Computed values

crystal & system & method & remark & κ$_{L}$ at 300 K with 1 × 10²¹ defects/cm³ [W/(m·K)] \\
\hline
3C-SiC & lithium substitutional on carbon (LiC), q = +3, Li displaced from the lattice site on relaxation, similar to a vacancy–interstitial complex, without phonon–carrier scattering & r2SCAN + T-matrix and Boltzmann transport & this method missed its lab check on dopants that give free carriers; the defect's scattering is probably a little low; may not be converged in the phonon mesh; rough, as it's largely extrapolated to long waves & 93.5 \\